Calculated properties

[PBE] Cd3 Ge1 In2 O8 (Cm), ε_biax = +2.25% in the (001) plane, all other strains zero (remark: doubtful): E_strained − E_unstrained = 9.631 meV per atom